{"formula": "SiCl(CH3)3 adsorbed on the W (110) facet", "xc": "rev-vdW-DF2", "d_min(Cl–W), adsorbate Cl to surface W [angstrom]": 2.66, "longest C-Si bond length in the adsorbate [angstrom]": 1.87, "Si–Cl bond length in the adsorbate [angstrom]": 2.17}